## a Si dangling bond (backed by two Si and one O) near the interface of SiO2 on Si(001) (model 3), 0.7 Å into the Si from interface 2, total charge -1, reaction: Si-H + H in a bond of the channel → bare Si + H2
hybrid DFT (HSE06) results
remark: one path at one site in one model; the bonds that change differ from those named; more than one step, with one saddle converged; this method missed its lab check
energy of the transition state relative to the neutral dangling bond alone, H2 in the gas and an electron at the conduction edge of Si: 1.05 eV